{"formula": "aluminum antimonide", "sg": "P4/mmm", "xc": "MACE-MPA-0 (machine-learned potential)", "enthalpy of formation [eV per atom]": 0.2, "measured": "AlSb (sphalerite, F-43m): formation enthalpy = -12.44 kcal/mol (298 K, extrapolated from 800 K with constant ΔCp, solid-electrolyte emf)"}
{"formula": "MgPbSeTe", "sg": "R3m", "xc": "r2SCAN meta-GGA", "remark": "doubtful: it includes the strain energy of another functional's geometry", "enthalpy of formation [eV per atom]": -0.9}
{"formula": "AlInCuMn", "sg": "P4mm", "xc": "DFT-LDA", "remark": "doubtful: it includes the strain energy of another functional's geometry", "enthalpy of formation [eV per atom]": 0.1}
{"formula": "NbHfO₄", "sg": "R3̄m", "xc": "DFT (PBEsol)", "remark": "doubtful: it includes the strain energy of another functional's geometry", "enthalpy of formation [eV per atom]": -2.9}